crystal, system, functional, remark, Bader effective charge of neon [e], maximum displacement d_max of any glass atom [Å], distortion energy of the glass matrix [eV]
low-density amorphous SiO2, "one Ne atom, transition-state structure in the ring of 8 Si and 8 O forming one cell's limiting constriction, whose centre lies 2.29 Å from the nearest atom of the undistorted network, shortest contact 2.51 Å from guest Ne to host O", r²SCAN+rVV10, the glass is a bond-switching model, -0.02, 0.22, 0.08